Crystal & Space group & System & Functional & Remark & Result \\
\hline
fluorinated monoclinic HfO2(-111), with 18.3 F per nm² & - & surface Hf atom (bonded to 4 F and 4 O; 2.2 Å below the adsorbate-free surface's top heavy atom) beside intact adsorbed ClF3, coverage 0.76 per nm² & r2SCAN on r2SCAN+rVV10 geometries & the surface is metastable, as it has a lower form; partly dissociated, with a bond stretched by over 18%; a bond of the surface opens & Bader atomic charge q(Hf) in the electronic ground state 2.73 e; Bader charge on Hf in the core-hole state, including the charge of the hole 2.93 e \\
amorphous InGaZnO4 cooled from the melt at 3 K/ps & - & Zn atom (bonded to 4 O; 2.89 Å from the defect) at an O vacancy with one H 2.9 Å away (charge -1; as H on metal; the missing O was bonded to 3 In; the metals nearest to the vacant site are In at 1.9 Å, In at 1.9 Å, In at 2.0 Å, Zn at 2.9 Å and Ga at 3.5 Å) & DFT-r2SCAN & not checked against measurements; a learned potential made the glass; metals trap two of the electrons, and in HSE06 such forms are almost never as stable as charge +1; includes a lasting rearrangement of the glass; without the cell's charged background, about 0.2 eV higher per unit of positive charge; with the core hole its sign may differ & ΔE_B(Zn 1s, initial state) with respect to the pristine-film Zn average -0.44 eV; ΔE_B(Zn 1s, initial state) with respect to the same site in the defect-free cell 0.19 eV \\
AlN(10-10) with one OH on each top Al and one H on each top N, after adsorption of 8.6 HCl per nm² & - & removal of one surface atom as NH3(g), surface area of 0.93 nm² per cell & rev-vdW-DF2//r2SCAN+rVV10 & not checked against measurements; a rebuilt layer, which a real surface needn't reach; an upper bound; the starting surface has a lower form & E_rem, lowest value among the sites found, any ligands sourced from the surface 1.71 eV \\
fluorinated rutile SnO2(110), with 4.7 terminal F and 4.7 bridging F per nm² & - & etch step *SnF2 + *O + HF(g) + HF(g) → *SnF2-F + *O-H + HF(g) (HF splitting its H-F bond over SnF2 and O, with a second HF as the proton's relay), at a site with one Sn that starts bonded to O at 2.02, O at 2.02, O at 2.03, O at 2.03, F at 2.08 and F at 2.08 Å, 1.29 nm² cell & transition-state theory on rev-vdW-DF2//r2SCAN+rVV10 & not checked against measurements; sensitive to the slab's thickness; the products lie above the transition state & log10 of the rate constant in s⁻¹ for reaction from the adsorbed state at 25 °C -6.2; log10 of the rate constant in s⁻¹ for reaction from the adsorbed state at 250 °C 1.3; log10 of the rate constant in s⁻¹ for reaction from the adsorbed state at 600 °C 5.2 \\
Ir/Au(111) (single adatom) & - & - & transition-state theory on RPBE with r2SCAN+rVV10's prefactor & the same calculation in r2SCAN+rVV10 missed its lab check on barriers; functionals disagree on its spin; only a scale, as the barrier is under 3 kT & per-path rate constant for hopping in the lowest-barrier direction at 250 °C 1.6e+11 s⁻¹; per-path rate constant for hopping in the lowest-barrier direction at 400 °C 2.9e+11 s⁻¹ \\
second transition state in the aqueous cleavage of the Si-Si bond of SiF-Si at a corner of a ten-atom cage cut from silicon and capped with H, as on a (111) face (a cluster model of silicon) by F⁻ with NH4⁺ & - & 3 further explicit waters, etchant at 1 mol/L, its parts already together, associative path; at this point: Si-O forms and Si-Si breaks & B3LYP-D4/C-PCM & - & length of the Si–Si bond to the leaving group 4.525 Å; imaginary-mode frequency ν_i (magnitude) 72 cm-1; length of the forming Si–O bond 3.205 Å; attack angle relative to the bond to the leaving group 47 degrees \\
amorphous In-Zn-O with In:Zn = 1:3 & - & O atom (bonded to 2 In and 2 Zn; 3.81 Å from the defect) at interstitial H (charge +1; as a hydroxyl; nearest metals Zn at 2.4 Å, Zn at 2.4 Å, Zn at 2.6 Å, In at 2.6 Å and In at 2.9 Å) & HSE06 on r2SCAN geometries & such values missed their lab check; a learned potential made the glass; the sign means little, as η is near 1 & ¹⁷O NMR quadrupolar coupling parameter C_Q 1.97 MHz \\
AuAl2 & Fm-3m & one P atom captured by the Al monovacancy, 4 Au and 6 Al around the phosphorus atom & DFT-r2SCAN & - & P vibrational energy ħω (lowest of three modes, frozen host lattice) 28 meV; second-lowest of the three local vibrational mode energies of P (host atoms fixed) 28 meV; energy of the highest of the three local vibrational modes of P in a frozen host lattice 28 meV \\
clean (001) surface of AlAs in the c(4×4)β structure & - & neutral Ga atom on Al's site, A = 1.28 nm² per surface cell & ωB97M-V//r2SCAN+rVV10 & r2SCAN+rVV10 missed its lab check & segregation energy from the ninth to the third atomic layer (negative if favorable) -0.09 eV; ΔE(9→5) for segregation between atomic layers (negative if favourable) 0.00 eV; ΔE(9→7) for segregation between atomic layers (negative if favourable) 0.00 eV \\
ordered Hf0.5Zr0.5O2 & Pc & C_O–N_O center, polar orthorhombic phase, Hf and Zr in alternate (001) planes, charge 0, spin 1/2, on the O site with 2 Hf and 2 Zr at a mean 2.19 Å and the O site with 2 Hf and 2 Zr at a mean 2.19 Å, about C1 symmetry, nucleus: Zr with 6 O at 2.01 to 2.77 Å, 1 N at 2.17 Å and 1 C at 2.20 Å, 2.2 Å from the atom with the most spin & PBEsol on HSE06 geometries & - & C_Q(⁹¹Zr) 63.5 MHz; spin density integrated over the atom's Voronoi cell 0.011 electrons \\
Ti3AlC(001)/m-HfO2(001)/Ti3AlC(001) stack & - & N on C's site (2.1 Å into the electrode from the electrode's outer plane; nearest its centre are N at 0.0 Å, Ti at 2.0 Å and Ti at 2.0 Å) in a stack & PBEsol on r2SCAN geometries & atoms' shifts narrowly missed their lab check; one small model of the interface; the stack's own moments are left out & defect-induced initial-state C 1s core-level shift for one atom 4.0 Å from the defect center 0.01 eV; defect-induced initial-state C 1s core-level shift for one atom 4.1 Å from the defect center 0.02 eV \\
bare Cu(111) & - & reaction AlMe* → Al* + Me* (further dissociation; following AlMe3 → AlMe2* + Me* and then AlMe2* → AlMe* + Me*; the grafted Al is bonded to three Cu of the surface), 0.88 nm² cell & r2SCAN+rVV10 & - & TS bond length of the Al–C bond that is cleaved 2.77 Å; lower bound on the imaginary frequency of the transition state 148 cm-1 \\
SiHI2 adsorbed on Si-terminated C54-TiSi2(111) precovered with 15.4 F per nm² & - & 1.36 nm² cell & rev-vdW-DF2 & the surface itself rearranges; the layer rearranges into a lower form than its reference; the layer has a lower arrangement that the search missed; may include a further rebuilding of the surface & shortest bond between an Si atom of the adsorbate and an Si atom of the surface 2.39 Å; I–Si bond length in the adsorbate 2.45 Å; Si–H bond length in the adsorbate 1.49 Å \\
CoCp2 adsorbed on bare GaN(10-10) & - & molecular adsorbate, areal density 1.01 nm⁻² & RPBE-D3//r2SCAN+rVV10 & not checked against measurements; partly dissociated, with a bond stretched by over 18% & E_slab+ads − E_slab − E_ads,free -1.39 eV \\
an N vacancy near the interface of amorphous Al2O3 on amorphous Si3N4 & - & 1.8 Å into the amorphous Si3N4 from interface 2, at a site bonded to 3 Si & TASK & one site in one model; the same calculation in HSE06 missed its lab check & (+1/0) charge transition level above the a-Si3N4 VBM 2.40 eV; (0/-1) charge transition level above the a-Si3N4 VBM 2.65 eV \\
activated complex of the bimolecular gas-phase abstraction in which NbF5 and GeH3 react to form NbF4 and GeH3F & - & on the doublet potential energy surface & ωB97X-D3(BJ) & - & absolute frequency of the imaginary mode 155 cm-1; length of the additional Nb-Ge bond between the two reactants 2.81 Å; Nb-Ge MBO (additional reactant–reactant bond) 0.54; Hirshfeld fragment charge (first reactant) -0.21 e; net spin population (α − β) on the first reactant moiety 0.56 \\